First-principles data

orthorhombic SnGe₂ (space group Imma, No. 74) by DFT (r2SCAN) -> formation energy from the elements 0.06 eV/atom
Ta3Nb5N12 (space group Pm) by GAM (remark: doubtful: it includes the strain energy of another functional's geometry) -> formation energy from the elements -0.27 eV/atom
orthorhombic NaO (space group Cmce, No. 64) by DFT (PBEsol) -> formation energy from the elements -1.07 eV/atom [experimental value: Na2O2 (P-62m): formation enthalpy = -510.9 kJ/mol (298 K)]
In2SiO5 (space group P-1) by DFT (PBEsol) -> formation energy from the elements -2.08 eV/atom